First-principles data

According to PBE, a neutral N-site vacancy (site 2 of 6) in InGa$_{2}$N$_{3}$ [P3m1] (36-atom cell, chemical potentials of the pure elements) (remark: doubtful: it includes the strain energy of another functional's geometry) has an E$_{form}$ of 3.2 eV.

At the PBE0@PBE level, a slab cut parallel to the (110) plane of LiSi$_{2}$N$_{3}$ (film thickness ~9 Å, plane indexed on the ordered lattice) shows a calculated E$_{g}$ of 5.7 eV.

At the PBE level, a (11-20) film of InGaNAs (about 8 Å thick (on the ordered crystal's own axes), with Sb for the outermost As) shows a calculated E$_{g}$ of 0.4 eV.

At the PET-MAD-S 1.6 (machine-learned potential) level, the (11$\bar{2}$0) AuCuSn$_{2}$ surface [P$\bar{3}$m1] (t$_{film}$ = 4.3 Å) shows an E$_{surf}$ of 0.8 J m⁻².

At the PBE level, hexagonal close-packed Cd (remark: doubtful: the k-mesh, or the interpolation on it, may be too coarse) shows an a-axis lattice constant of 3.000 Å and a c-axis length of 5.917 Å. Experiment gives Cd (P63/mmc) a = 2.979, c = 5.617 Å (hcp, 298 K).

According to HSE06@PBE, the (10-11) surface of corundum-type In2O3 [R-3c] (9.2 Å film) has an electron affinity of 5.8 eV. Experimentally, In2O3 (Ia-3) has an electron affinity of 4.5 eV.

At the rev-vdW-DF2 level, a (11-20) film of NiAl (about 8 Å thick ({110} on the underlying cubic axes), with Sn for the outermost Al) shows a calculated E$_{g}$ of 0.0 eV.

At the r2SCAN+D3(BJ)-ATM level, Si incorporated on the Ga sublattice in Sc$_{2}$GaAlO$_{6}$ [R3] (substitution level 1/4) shows a net spin magnetization integrated over the cell of 0.985 μB and a max. atomic spin moment m$_{s}$ of 0.078 μB.

According to LAK, a neutral Si interstitial in Pd$_{2}$Si [I4/mmm] (in-plane strain: +1.5% biaxial, plane: (001), cell size: 24 atoms, μ_Si at the Si-rich limit) (remark: doubtful: it includes the strain energy of another functional's geometry) has an E$_{form}$ of 2.4 eV.

According to HSE06@PBE, an ultrathin sheet of GeSiO$_{3}$ [R$\bar{3}$] (1 ML) has a calculated E$_{g}$ of 5.5 eV.

According to HSE06, sodium-site mercury (site 1 of 2) in Na2H6SeSO10 [P1] (1 in 4) has a calculated width of the largest electronic gap close to E$_{F}$ of 2.841 eV, a calculated E$_{LUMO}$ − E$_{HOMO}$ of 1.316 eV, a net spin magnetization integrated over the cell of 1 μB and a max. atomic spin moment m$_{s}$ of 0.284 μB.

At the PBE level, Pt3Ni5Si8 [Pm] shows an a-axis lattice constant of 5.333 Å, a b-axis length of 3.473 Å and a c-axis length of 11.63 Å.

According to PBEsol, a neutral Al-on-Hf antisite (site 2 of 2) in Al$_{4}$Hf$_{3}$C$_{6}$ [R$\bar{3}$m] (calculated in a cell of 52 atoms) has a mean outward displacement of first-shell atoms from the defect site of -0.014 Å and a displacement d$_{max}$ of the most displaced host atom of 0.032 Å.

At the PBE level, a neutral In vacancy in AgInSeTe [I212121] (32-atom cell, from the pure elements) (remark: doubtful) shows an E$_{form}$ of 2.7 eV.

According to PBEsol0, the (001) ordered Hf$_{0.5}$Ti$_{0.5}$O$_{2}$ surface [P2/c] (t$_{film}$ = 5.1 Å) has an ionization potential (IP) of 8.3 eV.

According to SevenNet-0+D3(BJ) (machine-learned potential), Sc$_{2}$TiSiO$_{7}$ [Cm] has a lowest zone-centre optic mode frequency (negative when imaginary) of 126.2 cm-1.